[HSE06 on r2SCAN geometries] InP (space group #216), N_P at the P core of the 90° Shockley partial dislocation, Burgers vector 1/6⟨112⟩, line along ⟨110⟩, glide plane (111), core structure: glide set, with the double-period reconstruction, one defect per 16.7 Å of line (remark: not checked against measurements): lowest-formation-energy charge state in the dislocation core, E_F at midgap = 0.00 e, thermodynamically stable defect charge state in bulk, midgap Fermi level = 0.00 e, Fermi level above the bulk VBM at which the defect at the core changes between charge states 0 and -2 = 1.26 eV
[DD-RSH-CAM] InAl3As4 (space group #215), Re(In) defect, atomically ordered alloy (remark: spin-orbit coupling matters here, and is left out; less sure for a partly filled d or f shell; a charge may not be stable): (1+/2+) defect level above the top of the valence band = 0.25 eV, (1+/2+) defect level below the bottom of the conduction band = 2.01 eV
[PBEsol ΔSCF on r2SCAN+rVV10 geometries] (0001) surface of β-Si3N4 with NH2 and NH coverages of 6.0 and 6.0 nm⁻², C atom (in C4H12N2Si; bonded to 3 H and N; one of 3 alike) of the adsorbed product of the step N-SiH(NMe2)2* + H → N-SiH(NMe2)(NMeCH2)* + H2 (earlier: SiH(NMe2)3 binds at N-H and loses NMe2 as HNMe2), θ = 0.67 nm⁻² (remark: its lab check passed, but had no case like this; the product may have lower forms): C 1s core-level binding energy (CLBE, from the surface's pre-adsorption vacuum level, aligned to one measured peak) = 290.09 eV
[PBEsol ΔSCF on r2SCAN+rVV10 geometries] bare Pt(111), C atom (in C2H6N; bonded to 3 H and N; one of 2 alike) of the adsorbed product of the step Hf(NMe2)4 → Hf(NMe2)3* + NMe2*, coverage 0.94 per nm² (remark: not checked against measurements; the program warned about the relaxation's electronic state; the product may have lower forms): core-level C 1s binding-energy shift (relative to C bonded to 3 H and N in gaseous Hf(NMe2)4, a mean over 8 such atoms, after adding the adsorbate-free surface's work function) = -0.24 eV
[transition-state theory on r2SCAN+rVV10] fluorine-passivated Si(100)-2×1 surface with one fluorine atom on each dimer atom, etch step (*Si)2SiF2 + Cl2(g) → (*Si)SiClF2 + *SiCl (Cl2 breaking the Si-Si back bond; once the site has reacted with 1 F2), 1.18 nm² surface cell (remark: this method missed its lab check on barriers; a lower path may exist; for an etchant aimed at that atom, though a free one may go elsewhere): common logarithm of the rate in s⁻¹ per empty site for crossing the barrier from the gas at 1 Torr and 25 °C = -3.7, common logarithm of the rate in s⁻¹ per empty site for crossing the barrier from the gas at 1 Torr and 250 °C = -1.1, common logarithm of the rate in s⁻¹ per empty site for crossing the barrier from the gas at 1 Torr and 600 °C = 0.5, log₁₀[k(25 °C)/s⁻¹] for reaction from the adsorbed complex = 2.4, log₁₀[k(250 °C)/s⁻¹] for reaction from the adsorbed complex = 6.4, log₁₀[k(600 °C)/s⁻¹] for reaction from the adsorbed complex = 8.6
[r2SCAN ΔSCF on HSE06 geometries] amorphous InGaZnO4 capped with amorphous Al2O3, Ga atom (bonded to 4 O at 1.77 to 1.94 Å; 2.7 Å from the defect's centre; 0.5 Å into the amorphous InGaZnO4 from the interface) at an O vacancy (charge +2; 0.2 Å into the amorphous InGaZnO4 from the interface) in a stack (remark: atoms' shifts narrowly missed their lab check; one small model of the interface; includes a wider rearrangement of the stack; not converged with the cell's size): change in the same atom's Ga 2p binding energy on introducing the defect = 0.89 eV
[harmonic transition-state theory on rev-vdW-DF2] reaction AlH(Cp)* → AlH* + (Cp)* on Al/Rh-terminated RhAl(110) (remark: this method missed its lab check on barriers; an adsorbate's ring lies on the surface, and has nearly left its metal): log10 k_f(200 °C) in s⁻¹ = 10.5, log10 k_f(300 °C) in s⁻¹ = 11.0, log10 k_f(400 °C) in s⁻¹ = 11.4
[optB88-vdW//rev-vdW-DF2] reaction Si2H6* → 2 SiH3* on Si-terminated NbSi2(10-12) precovered with 9.1 Cl per nm², surface cell area 1.53 nm² (remark: the same calculation in rev-vdW-DF2 missed its lab check on clean surfaces' barriers; the layer has a lower arrangement that the search missed; the surface itself rearranges; counts from the reactant's rearranged layer; the top may be too high, as its layer is in a higher form than the reactant's; the search may have missed a lower arrangement of the layer; may include a further rebuilding of the surface; getting through the layer probably has a higher barrier; only an estimate, as no saddle converged): apparent activation energy relative to the gas-phase reactant = 1.21 eV
[ωB97X-D3(BJ)] reactant complex of the gas-phase abstraction Ir(MeCp)(chd) + O → Ir(cyclo[CH2CHCHCHCHCH])(MeCp) + OH, triplet; chd: 1,3-cyclohexadiene: entropy relative to the separated reactants at 298 K and 1 bar = -110.7 J/(mol K), Ir···O separation in the additional bonding contact between the reactants = 1.79 angstrom, Mayer bond order of the additional Ir–O bond between the two reactants = 1.54, overall charge on the first reactant's atoms by Hirshfeld (stockholder) partitioning = 0.27 e, fragment spin population of reactant 1 = 1.07
[DFT-r2SCAN] B4 ZnO, Cu(Zn)-Li(i) associate, charge 0, Cs symmetry, local vibrational mode: the 6th highest of 7, mostly of atoms other than the defect's Li, in a phonon gap (remark: its lab check passed, but had no case like this): harmonic wavenumber ν̃ = 331 cm-1, harmonic mode frequency ω (defect Li as ⁶Li instead of ⁷Li) = 332 cm-1
[DFT-r2SCAN] amorphous In-Ga oxide (In:Ga = 2:1), O atom (bonded to 2 In and 2 Ga; 3.32 Å from the defect) at interstitial H (charge -1; as H on metal; nearest metals In at 1.9 Å, In at 2.3 Å, Ga at 3.0 Å, Ga at 3.1 Å and In at 3.2 Å) (remark: such values missed their lab check; a learned potential made the glass; usually not the lowest form at this charge): ¹⁷O quadrupole coupling constant (C_Q) = -2.31 MHz, EFG asymmetry parameter η = 0.59
[ωB97M-V/SMD//B3LYP-D4] transition state 2 for oxidative attack of aqueous H2O2 on the Si-Ge bond of the SiGe model cluster Si(GeH3)(OH)2-GeH3, 2 further explicit waters, etchant at 1 mol/L, multistep oxidation; at this point: Ge-O forms, Si-Ge breaks, O-O breaks and H transfer: WBI of the Si–Ge bond to the leaving group = 0.67, central Si atomic charge (IAO) = 1.26 e, IAO charge on the leaving Ge = 0.12 e
[DFT-r2SCAN] hexagonal La2O3, N(O)-V(La) associate, C1-symmetric defect at the 4-fold O site, q = +4: mean separation of the defect's nitrogen atom from 3 neighbouring oxygen atoms = 1.254 angstrom, net integrated spin magnetization = 0 μ_B
[HISS] an O vacancy near the interface of amorphous Al2O3 on amorphous InGa3Zn2O8, 2.0 Å into the amorphous Al2O3 from interface 1 (remark: one site in one model; one charge is only metastable; the defect moves or rebonds away from this site; an unsure charge correction; a lower structure may be missing; the same calculation in HSE06 missed its lab check): ε(+2/+1) − E_VBM, a-InGa3Zn2O8 = 5.97 eV, ε(+2/0) − E_VBM, a-InGa3Zn2O8 = 4.47 eV
[LC-ωPBE-D3(BJ)/SMD//B3LYP-D4] the aqueous cleavage of the Si-C bond of Si(CH3)(OH)2-CH3 (a cluster model of a low-k organosilicate) by water, 3 further explicit waters, in pure water, dissociative path (remark: this method missed its lab check): free energy of the pre-reaction complex with respect to the isolated reactants at 25 °C = 12.4 kJ/mol, Gibbs energy of the first transition state relative to the separated reactants (Si-C breaks and 3 H transfers, 25 °C) = 203.0 kJ/mol, free energy of the bond-cleaved intermediate (no replacement group bound) with respect to the isolated reactants at 25 °C = 122.3 kJ/mol, relative Gibbs energy of the post-reaction complex (25 °C, separated reactants as zero) = -76.0 kJ/mol
[HSE06 on r2SCAN geometries] amorphous indium zinc oxide with an atomic In:Zn ratio of 1:2, In atom (bonded to 4 O; to 5 O without the defect; 2.70 Å from the defect) at an O vacancy (charge 0; the missing O was bonded to 2 In and 2 Zn; nearest metals In at 1.8 Å, Zn at 1.8 Å, Zn at 2.5 Å, In at 2.7 Å and Zn at 3.1 Å) (remark: such values missed their lab check, which had only other elements; a learned potential made the glass): ¹¹⁵In NQCC (C_Q) = -108 MHz
[rev-vdW-DF2 on r2SCAN+rVV10 geometries] Ta2O5 in the amorphous state, reaction Ta-O + CH3OH → Ta-OCH3 + H-O of one molecule with one Ta-O bond, mean value for 3 representative bonds (remark: the same calculation in r2SCAN+rVV10 missed its lab check on reaction energies; a learned potential made the glass; the search is unsure in glasses with a metal; at some sites the attacked bond doesn't fully break; at some sites it includes a lasting rearrangement of the glass): energy of the product minus that of the free molecule plus the empty glass = 1.33 eV
[HSE06 on r2SCAN geometries] CdTe (F-43m) with Sb on 6.25% of the Te sites (9.0×10²⁰ cm⁻³), periodic array of neutral dopants, at the undoped r2SCAN+rVV10 lattice, no spin-orbit coupling (remark: not checked against measurements): ΔE_V on doping (host-core aligned) = 0.237 eV, VBM spectral weight = 85 %, Sb-projected weight of the valence-band edge = 18 %, E_C(doped) − E_C(undoped) with the host cores aligned = 0.097 eV, fraction of spectral weight preserved at the conduction band edge = 99 %, Sb share of the CB edge = 3.3 %
[PBEsol on HSE06 geometries] monoclinic ZrO2, Cl(O)-Nb(Zr) associate, charge 0, spin 1, on the O site with 3 Zr at a mean 2.09 Å, about C1 symmetry, nucleus: Zr with 6 O at 2.04 to 2.26 Å and 1 Cl at 2.62 Å, 3.6 Å from the atom with the most spin: net unpaired spin inside the atomic Voronoi polyhedron = 0.010 electrons
[r2SCAN on HSE06 geometries] HfO2 (space group Pca21), La on Hf's site next to Y on Hf's site, charge -1, spin 1/2, about C1 symmetry, nucleus: Y with 7 O at 2.14 to 2.40 Å, part of the defect, 2.23 Å from the atom with the most spin (remark: this charge is never the stable one; the electron may be partly the host's own): net unpaired spin inside the atomic Voronoi polyhedron = -0.005 electrons
[DFT-PBEsol] bare Ir(111), band of the Ir-C stretch of CH3 bonded to Al and Ir (one mode per cell) at the reacting site before the step Cl* + AlMe2* → AlMe2Cl (earlier: AlMe2Cl monomer dissociates at its bond to Cl), 1.0 nm² cell (remark: not checked against measurements): out-of-plane IR intensity per cell = 0.6 km/mol
[r2SCAN+rVV10 on rev-vdW-DF2 geometries] bare (101)-oriented anatase TiO2 substrate, ordered monolayer of the carboxylic acid C8H8O2 (R-COOH → RCOO* + H*, R = benzyl, H* on a surface anion), 2.58 molecules/nm², 1 per cell (remark: not checked against measurements): reaction energy per molecule relative to the uncoated surface and gas-phase molecules (negative = favorable) = -1.99 eV
[LAK on r2SCAN geometries] amorphous gallium zinc oxide with an atomic Ga:Zn ratio of 5:1, Ga atom (bonded to 4 O; 3.59 Å from the defect) at an O vacancy holding one H (charge -1; as H on metal; the missing O was bonded to 3 Ga and 1 Zn; nearest metals Ga at 1.6 Å, Ga at 1.7 Å, Ga at 2.3 Å, Zn at 2.6 Å and Ga at 3.4 Å) (remark: such values missed their lab check; a learned potential made the glass; metals trap two of the electrons): gallium-71 quadrupolar coupling C_Q = 30.9 MHz
[DFT-r2SCAN] Mo3Si (space group #223), one S atom captured by the Si monovacancy, S adjacent to 12 Mo (remark: rough, from a coarse k-mesh): defect relaxation volume = -0.8 Å^3